| Compound | System | Method | Remark | Kinetic energy of the transmitted H [eV] | Share of its energy that the transmitted H keeps [%] |
|---|---|---|---|---|---|
| a-SiO2 with surface Si–CH3 groups (4.1 nm⁻²) | one impact of a neutral 25 eV H atom, incident along the normal, on a line that passes 0.98 Å from H 1.2 Å above the top and 1.54 Å from H 1.4 Å above the top, slab at 0 K | r2SCAN molecular dynamics | not checked against measurements; the error in the total energy is over a tenth of the energy lost; the slab is thin for this impact; one trajectory, not a mean; a learned potential made the glass | 23.47 | 93.9 |